Crystal, Space group, Method, Remark, Crystallographic density D_x [g/cc]
Ca2ZnMoN4, Pmn2_1, r²SCAN, elastically unstable, 4.11